Computed values

Compound; Symmetry; Case; Functional; Isotropic ¹³C hyperfine coupling a [MHz]; Axial ¹³C hyperfine coupling b (A∥ = a + 2b) [MHz]; Net spin on the atom (in its Voronoi cell) [electrons]
3C-silicon carbide; F4̄3m, cubic; nickel-for-silicon substitution (NiSi), 3C polytype, charge 0, spin 1, about Cs symmetry, nucleus: C with 3 Si at 1.86 to 1.89 Å and 1 Ni at 1.95 Å, 1.95 Å from the atom with the most spin; PBEsol on HSE06 geometries; 11.8; 7.16; 0.170